{"compound": "Ge4STe2Se", "space_group": "Pm", "method": "LDA", "remark": "doubtful: it includes the strain energy of another functional's geometry", "ΔE_mix vs. Pm Ge₄SSe₃ and Pm Ge₄STe₃ [meV/atom]": 26.35}